{"formula": "cubic RbLiO", "sg": "F-43m, no. 216", "xc": "DFT-PBEsol", "CBM effective mass [m_e]": 0.40}
{"formula": "orthorhombic AgHg2BSe2S2", "sg": "Pmn21, no. 31", "xc": "DFT-PBEsol", "CBM effective mass [m_e]": 0.05}
{"formula": "rhombohedral SrS2O6", "sg": "R3, no. 146", "xc": "DFT-PBEsol", "CBM effective mass [m_e]": 0.86}
{"formula": "monoclinic TiPt2S6", "sg": "C2/m, no. 12", "xc": "DFT (r2SCAN)", "remark": "doubtful", "CBM effective mass [m_e]": 0.52}
{"formula": "rhombohedral Cs2Sn2O3", "sg": "R-3m, no. 166", "xc": "DFT-PBEsol", "CBM effective mass [m_e]": 0.27}
{"formula": "trigonal KLiBe2As2", "sg": "P-3m1, no. 164", "xc": "MS0", "CBM effective mass [m_e]": 0.52}
{"formula": "LaPdSb", "sg": "F-43m", "xc": "AM05", "CBM effective mass [m_e]": 0.43}
{"formula": "rhombohedral YAgSeTe", "sg": "R-3m, no. 166", "xc": "DFT (r2SCAN)", "remark": "doubtful", "CBM effective mass [m_e]": 0.61}
{"formula": "trigonal LaMnSbO6", "sg": "P312, no. 149", "xc": "mBJ", "CBM effective mass [m_e]": 2.13}
{"formula": "monoclinic Ra2SrWO6", "sg": "C2/m, no. 12", "xc": "DFT-PBEsol", "CBM effective mass [m_e]": 0.70}
{"formula": "monoclinic Y2C3N6", "sg": "C2/m, no. 12", "xc": "DFT (r2SCAN)", "CBM effective mass [m_e]": 0.80}
{"formula": "trigonal InSbSSe2", "sg": "P3m1, no. 156", "xc": "LAK", "CBM effective mass [m_e]": 0.20}